Simulation summary

| compound | symmetry | case | functional | remark | result |
|---|---|---|---|---|---|
| orthorhombic TaW | Cmmm, #65 | under uniaxial strain of -4.5% in the [010] direction | EAM (force field) | - | lowest optical phonon at the zone centre (negative if imaginary) 104.6 cm⁻¹ |
| orthorhombic PtFe5 | Cmmm, #65 | - | MACE-MPA-0 (machine-learned potential) | - | lowest optical phonon at the zone centre (negative if imaginary) 86.31 cm⁻¹ |
| GaAs | P63/mmc | - | GFN1-xTB (tight binding) | doubtful: it relaxed to a cell whose proportions differ from the given one's by over 8% | lowest optical phonon at the zone centre (negative if imaginary) -82.40 cm⁻¹ |
| LiVO2 | R-3m | -2% uniaxial strain along [0001] | PET-OMAD-S (machine-learned potential) | - | lowest optical phonon at the zone centre (negative if imaginary) 302.7 cm⁻¹ |
| cubic ScAl3N4 | Pm-3m, #221 | under an applied pressure of 8 GPa | PW91 | - | lowest optical phonon at the zone centre (negative if imaginary) 258.3 cm⁻¹; mean electronic relative permittivity 6.481; long-wavelength refractive index (mean over directions) 2.546; birefringence (extraordinary less ordinary index) 0.000 |
| rhombohedral B2NP | R3m, #160 | +3% biaxial strain in (0001), no Poisson relaxation | GFN1-xTB (tight binding) | - | lowest optical phonon at the zone centre (negative if imaginary) 281.9 cm⁻¹ |
| trigonal Cd4Hg2STe5 | P3m1, #156 | - | MACE-MPA-0 (machine-learned potential) | - | lowest optical phonon at the zone centre (negative if imaginary) 15.53 cm⁻¹ |
| trigonal SnSi2Ge3 | P3m1, #156 | - | GFN1-xTB (tight binding) | - | lowest optical phonon at the zone centre (negative if imaginary) 38.76 cm⁻¹ |
| orthorhombic TaCr2MoN4 | Pmm2, #25 | - | SevenNet-0 (machine-learned potential) | - | lowest optical phonon at the zone centre (negative if imaginary) 72.95 cm⁻¹ |
| MoSeTe | - | ultrathin sheet, uniaxial strain ε_yy = +1.5%, y in-plane and ⊥ shortest lattice vector | PBEsol | - | lowest optical phonon at the zone centre (negative if imaginary) 135.2 cm⁻¹ |
| trigonal CdHgSSe | P3m1, #156 | (0001)-plane biaxial strain: -1% | Stillinger-Weber (force field) | - | lowest optical phonon at the zone centre (negative if imaginary) 67.94 cm⁻¹ |
| HfTiB2 | Pmc21 | - | PET-MAD-S 1.6 (machine-learned potential) | - | lowest optical phonon at the zone centre (negative if imaginary) 133.2 cm⁻¹ |
| tetragonal sodium iron arsenide | P4/nmm, #129 | under uniaxial strain of -1% in the [001] direction | PET-OMat-S (machine-learned potential) | - | lowest optical phonon at the zone centre (negative if imaginary) 125.8 cm⁻¹ |
| monoclinic BiSbSeTe2 | Pm, #6 | - | PET-OMAD-S+D3(BJ) (machine-learned potential) | - | lowest optical phonon at the zone centre (negative if imaginary) 37.99 cm⁻¹ |
| cubic GeSi7 | P-43m, #215 | +2% strain along the [111] axis, no transverse cell relaxation | MACE-MPA-0 (machine-learned potential) | - | lowest optical phonon at the zone centre (negative if imaginary) 131.9 cm⁻¹ |
| 1H-CaAlSi | - | (0001)-plane biaxial strain: +1% | r2SCAN | - | lowest optical phonon at the zone centre (negative if imaginary) 121.9 cm⁻¹ |